Simulation summary

## cristobalite-like GeSe₂ [I-42d], Zn_Ge defect, Zn doping level: 25%
r²SCAN results
calculated largest eigenvalue gap in the neighborhood of the Fermi level: 0.962 eV
calculated HOMO-LUMO gap: 0.962 eV
observed: undoped GeSe2 (amorphous): optical gap 2.18 eV (298 K, Tauc gap)

## (10-10)-oriented hexagonal Sn₂ZnHf₆ surface [P-62m], slab thickness = 6.6 Å
HISS results
remark: doubtful: it includes the strain energy of another functional's geometry
specific surface energy: 2.11 J/m^2

## (001)-oriented tetragonal SnGaMn surface [I4/mmm], slab thickness = 18.3 Å
HSE results
remark: doubtful: it includes the strain energy of another functional's geometry
specific surface energy: 0.42 J/m^2

## Y5Sn3 [I4/mcm], (101) surface, 5.4 Å film
PET-MAD-S 1.6 (machine-learned potential) results
specific surface energy: 1.02 J/m^2

## monoclinic Ag₃I₂ClBr₆ [C2/m]
TASK results
remark: doubtful
me*: 0.38 m0

## GaAl3As4 [Cm], B substituting for Ga (site 1 of 2), 1 in 4
r²SCAN results
a-axis length: 26.05 Å
unit-cell edge length b: 3.976 Å
lattice parameter c: 6.893 Å
average distance from the impurity site to the 4 nearest atoms: 2.190 Å
change in average atomic volume: -2.747 %

## scheelite-type YVO4 [I41/a], (101) surface, 13.7 Å film
GGA-PBEsol results
specific surface energy: 1.01 J/m^2

## tetragonal InCuNi₂ [I-4m2], V_Ni (q = 0) defect (site 2 of 2), supercell of 32 atoms
HSE results
density of states within about 0.4 eV of the Fermi energy: 0.375 states/eV per atom

## (001)-oriented monoclinic Sn₃Pd₄Mg₂ surface [C2/m], slab thickness = 9.1 Å
r²SCAN results
⟨dNN⟩: 2.752 Å
vertical distance between the film's topmost and bottommost nuclei: 7.465 Å
minimum interatomic distance: 2.701 Å

## Sc3NiZn2 [P4/mmm], (110) surface, 6.8 Å film
SevenNet-l3i5 (machine-learned potential) results
specific surface energy: 0.91 J/m^2

## trigonal AlIn₅N₃P₃ [P3m1], In_P (q = 0) defect (site 3 of 3), 36-atom simulation cell, with respect to the elemental phases
r²SCAN results
E_form: 3.99 eV

## W2Co3Ni3 [R32], (10-10) surface, 9.7 Å film
r2SCAN+rVV10 results
work function: 4.80 eV

## orthorhombic HfCa₂O₄ [Pbam], Bi_Hf defect, 1 of 4 replaced
r²SCAN results
remark: doubtful
substitution energy: 8.54 eV

## Pt₅Ta, (110)-cut slab, approx. thickness: 14 Å, orientation: {311} (parent cubic basis)
r²SCAN results
density of states within about 0.2 eV of the Fermi energy: 0.606 states/eV per atom

## cubic AlWNbTi [F-43m]
PET-OMat-S (machine-learned potential) results
longitudinal wave velocity of the polycrystalline aggregate: 5.155 km s⁻¹
transverse elastic wave velocity in the polycrystal: 2.352 km s⁻¹
θD^el: 309.2 K

## tetragonal Pd₁₂ZrSc₃ [P4/mmm], Zr_Pd (q = 0) defect (site 2 of 5), supercell of 32 atoms
r2SCAN+SOC results
density of states within about 0.4 eV of the Fermi energy: 0.457 states/eV per atom